{"compound": "Si2W", "space_group": "I4/mmm, tetragonal", "system": "interstitial Au diffusion", "method": "PBEsol on r2SCAN geometries", "remark": "not checked against measurements; may not be converged with the cell's size", "E_sol of Au at the highest saddle point (μ_Au = E_bulk) [eV]": 7.82}
{"compound": "MoSi2", "space_group": "I4/mmm, tetragonal", "system": "interstitial Ge diffusion", "method": "RPBE on r2SCAN geometries", "remark": "not checked against measurements; may not be converged with the cell's size; a lower, disordered structure isn't counted", "E_sol of Ge at the highest saddle point (μ_Ge = E_bulk) [eV]": 6.58}